Crystal & Case & Functional & Remark & Result \\
\hline
a Si dangling bond (backed by two C and one N) near the interface of nitrided SiO2 on 4H-SiC(11-20) & 0.6 Å into the 4H-SiC from interface 2, total charge 0, reaction: Si• + H2O → Si-OH + H & LC-ωPBE & one path at one site in one model; the bonds that change differ from those named; an end point may not be fully relaxed; the path dips below its start; the reactants have a lower arrangement; not checked against measurements & forward energy barrier 0.99 eV; reaction energy -0.03 eV \\
Si dangling bond backed by two O and one Si near the SiO2/Si(110) interface & 1.4 Å into the amorphous SiO2 from interface 1, total charge 0, reaction: Si• + HCl → Si-Cl + H & HISS & one path at one site in one model; not checked against measurements & forward energy barrier 0.79 eV; barrier height for the reverse reaction 0.91 eV; reaction energy -0.12 eV \\
a Si dangling bond (backed by two Si and one Ge) near the interface of nitrided SiO2 on Si0.75Ge0.25(110) strained to Si & 0.9 Å into the Si0.75Ge0.25 from interface 2, total charge 0, reaction: Si• + H2 → Si-H + H & HSE & one path at one site in one model; the released atom ends up bonded, not free; this method missed its lab check & forward energy barrier 0.99 eV; barrier height for the reverse reaction 0.69 eV; reaction energy 0.30 eV \\